1. ordered Cd₀.₅Hg₀.₅Se (P4̄m2, #115): HSEsol theoretical VBM–CBM gap 0.62 eV
2. AgAlCu₂ (P3m1, #156), at 7.5 gigapascals: TPSS theoretical VBM–CBM gap 0.00 eV
3. MoReS₄, sheet, +2.4% in-plane biaxial strain: PBE theoretical VBM–CBM gap 0.00 eV
4. PbCdSe2 (Cm), on the lattice of PbZnSe2: r²SCAN+rVV10 theoretical VBM–CBM gap 0.34 eV